Simulation summary

formula  symmetry  case  theory  result
monoclinic MgAgAlSe₃  Cm  uniaxial strain ε = -1% along [010]  hybrid DFT (HSE06)  longest center-to-vertex distance in the Mg coordination polyhedron 2.620 Å; average strain perpendicular to the loading direction 0.301 %
orthorhombic Y₄IrTe₃  Cmmm  Imma atomic arrangement  PET-OMAD-S (machine-learned potential)  Voigt–Reuss–Hill shear modulus 30.18 GPa; Hill Young's modulus E_H 78.53 GPa; frequency of the highest optical mode at Γ in the computed cell 191.5 cm-1; ν (Hill average) 0.301; aggregate compressional wave velocity V_P 3.862 km/s; polycrystalline transverse sound velocity 2.061 km/s
monoclinic Au₇Ni₂In₂  C2/m  -  DFT (r2SCAN)  density of electronic states g(E) within roughly 0.4 eV on either side of the Fermi level 0.763 states/eV per atom
hexagonal MnNiSi  P6₃/mmc  -  DFT (PBEsol)  density of electronic states g(E) within roughly 0.2 eV on either side of the Fermi level 0.599 states/eV per atom; spin polarisation in the vicinity of the Fermi level -7.97 %; maximum atom-resolved spin moment 2.274 Bohr magnetons; E_MCA (positive: easy axis, negative: easy plane) -0.003 meV/atom; K_u -0.040 MJ/m³; element-resolved orbital moment for the most magnetic element 0.011 Bohr magnetons
C6H22Br4N2Sn  P-1  at 1 GPa  RS-DDH  theoretical energy band gap 6.54 eV
SrIrIn  Pnma  -  HSEsol+SOC  theoretical energy band gap 0.00 eV
monoclinic SnSbSe₂  P2₁/m  under biaxial strain of -1% in the (001) plane  DFT (r2SCAN)  lattice constant a 5.007 Å; b 4.075 Å; unit cell dimension c 11.30 Å; ρ_calc 5.745 g/cc; avg. NN distance r_NN 2.650 Å; shortest bond length from Sn to its first coordination sphere 2.728 Å
IrBiS  P213  -1.2% uniaxial strain along [001]  DD-r²SCANH  theoretical energy band gap 1.25 eV